{"compound": "orthorhombic Zn3Be2Se4Te", "space_group": "Imm2, no. 44", "method": "r2SCAN+D4+SOC", "remark": "doubtful: it includes the strain energy of another functional's geometry", "formation energy per atom [eV/atom]": -0.76}
{"compound": "TiZrPtSe6", "space_group": "P312", "method": "rVV10", "formation energy per atom [eV/atom]": -0.85}